formula & symmetry & case & method & result & experiment \\
\hline
cubic spinel copper ferrite & - & - & r²SCAN & bulk modulus B 166 GPa & - \\
Na$_{7}$Pr$_{16}$MnRu$_{7}$SiO$_{48}$ & P$\bar{1}$, No. 2 & - & r2SCAN+U & heat of formation -2.64 eV/atom & - \\
InGeSe$_{3}$ & P$\bar{3}$1m, No. 162 & - & r2SCAN+rVV10 & bulk modulus B 32 GPa & - \\
Li$_{4}$SrMg$_{4}$ intermetallic & I4/mmm, No. 139 & (110) face & r²SCAN & surface formation energy 0.45 J/m^2 & - \\
CsIr$_{2}$B$_{2}$ (cesium iridium boride) & Fddd, No. 70 & - & r2SCAN+rVV10 & heat of formation 0.02 eV/atom & - \\
ZnAl$_{7}$As$_{8}$ (zinc aluminum arsenide) & F$\bar{4}$3m, No. 216 & (311) face & r²SCAN & surface formation energy 0.94 J/m^2 & - \\
Tl3AsSe3 & R3m & - & DD-RSH-CAM with spin-orbit coupling & calculated band gap E$_{g}$ 0.90 eV & band gap 1.3 eV \\
Zr$_{3}$Ru$_{4}$Bi intermetallic & R$\bar{3}$m, No. 166 & (0001) face & RPBE & DFT (RPBE) adsorption energy for N* -1.10 eV & - \\
Sn$_{2}$Nb$_{3}$O$_{9}$ (tin niobium oxide) & I23, No. 197 & - & r²SCAN & D$_{calc}$ 5.67 g cm⁻³; energy above the convex hull of competing phases 169 meV/atom; cohesive energy 6.00 eV/atom; Fermi-level density of states 0.23 per eV per atom & - \\
Ta$_{6}$W$_{5}$Sn$_{2}$ intermetallic & I4/mmm, No. 139 & - & r²SCAN & magnetization M 0.00 μB/atom & - \\
Cu$_{2}$Ni$_{2}$Mo$_{3}$O$_{12}$ (copper nickel molybdenum oxide) & C2/c, No. 15 & - & r2SCAN+U & heat of formation -1.55 eV/atom & - \\
CuInAs2O4BrF & P-1 & - & r2SCAN+rVV10 & shear modulus G 13 GPa; Young modulus 34 GPa & - \\
sillenite Bi$_{12}$AlO$_{20}$ & - & - & r2SCAN+rVV10 & cell volume per atom 15.3 Å^3/atom & - \\
GaVO4 & P42/nmc & - & HSE06 & calculated band gap E$_{g}$ 4.16 eV & - \\
Na$_{4}$CaPbIn$_{2}$SeS$_{7}$ & Pm, No. 6 & - & HSE06 & calculated band gap E$_{g}$ 0.57 eV & - \\
niobium monosulfide (103) & I4$_{1}$md, No. 109 & - & r2SCAN+rVV10 & surface formation energy 1.50 J/m^2 & - \\